r2SCAN meta-GGA predicts that Cu6 Nb1 Se8 Ti1 in P-42m has a calculated band gap of 0.00 eV. r2SCAN+rVV10 predicts that C17H10N2O4 in P-1 has a calculated band gap of 2.97 eV. HSE06 hybrid DFT gives Ca1 Cs2 Fe1 I6 in C2/m a calculated band gap of 3.28 eV. HSE06 hybrid DFT gives Ca3 Mn2 O8 in R-3m a calculated band gap of 3.51 eV. HSE06 hybrid DFT gives Bi1 Ca2 Ir1 O8 in Cmmm a calculated band gap of 1.24 eV. r2SCAN+rVV10 gives TaRh2Te6 in C2/m a calculated band gap of 0.00 eV. HSE06 hybrid DFT gives Ac1 Er1 Pd1 Se3 in P2_1/m (remark: 4f levels left out) a calculated band gap of 0.70 eV. HSE06 hybrid DFT gives Fe2 O3 Se2 Sm2 in I4/mmm (remark: 4f levels left out) a calculated band gap of 2.85 eV. HSE06 hybrid DFT gives Pt3 Se4 in R-3m a calculated band gap of 0.00 eV. HSE06 hybrid DFT gives C12H9ClN2O4 in P-1 a calculated band gap of 2.05 eV. HSE06 hybrid DFT predicts that Sb3 Se3 Te1 in I-43m has a calculated band gap of 0.00 eV. HSE06 hybrid DFT predicts that CIPS (copper indium thiophosphate) in Cc has a calculated band gap of 2.68 eV. HSE06 hybrid DFT gives Na5 Sn3 Tl1 in P2_1/c a calculated band gap of 0.47 eV. HSE06 hybrid DFT predicts that Bi1 Ni2 O6 Sn1 in R3 has a calculated band gap of 0.77 eV. HSE06 hybrid DFT gives VO(HPO4)·2H2O in P21/c a calculated band gap of 3.55 eV. r2SCAN meta-GGA gives GdCo12B6 in R-3m a calculated band gap of 0.00 eV. HSE06 hybrid DFT gives K1 Li1 Mn2 O12 Si4 in C2/m a calculated band gap of 4.29 eV. HSE06 hybrid DFT gives Sr10N5Br4Cl in R-3m a calculated band gap of 2.91 eV. HSE06 hybrid DFT gives Na2SrMnCl6 in R3 a calculated band gap of 5.71 eV. r2SCAN meta-GGA gives Cu4 P3 Se4 in P-1 a calculated band gap of 1.07 eV. HSE06 hybrid DFT predicts that Ag1 Cl6 K1 Mo1 in P-31c has a calculated band gap of 1.12 eV. r2SCAN+U gives Cu1 F7 Na2 Ni1 in Imma a calculated band gap of 0.81 eV. r2SCAN meta-GGA predicts that Ir5 Mo2 Rh1 in Amm2 has a calculated band gap of 0.00 eV. r2SCAN+rVV10 gives K3Ce2ErS6 in C2/m (remark: 4f levels left out) a calculated band gap of 0.77 eV. r2SCAN meta-GGA predicts that Ga1 Mn2 Ni9 in P4/mmm has a calculated band gap of 0.00 eV. HSE06 hybrid DFT predicts that Bi1 Cu3 O6 in Cmmm has a calculated band gap of 0.00 eV. HSE06 hybrid DFT gives Sc4Si3 in I-43d a calculated band gap of 0.00 eV. r2SCAN meta-GGA predicts that Al5 Ru1 in P-62m has a calculated band gap of 0.00 eV. HSE06 hybrid DFT gives Ag2 Cl6 Rb1 Sb1 in R3 a calculated band gap of 3.93 eV. HSE06 hybrid DFT predicts that C10H10AgN3O5 in P-1 has a calculated band gap of 3.92 eV. HSE06 hybrid DFT gives Rb3CaHg2F9 in P-3m1 a calculated band gap of 3.95 eV. HSE06 hybrid DFT gives Ca6 S8 Zr1 in Fm-3m a calculated band gap of 3.08 eV.